First-principles data

At the r²SCAN+rVV10 level, a single GeS sheet adopting the SnS crystal structure (at +4% strain along the zigzag axis with the other axis held, uniform polarization reversal at fixed lattice, at the transition state) (remark: not checked against measurements) shows a shortest Ge–S interatomic distance for Ge with 5 neighbours of 2.32 Å and a distance from 5-coordinate Ge to its farthest S neighbor of 3.44 Å.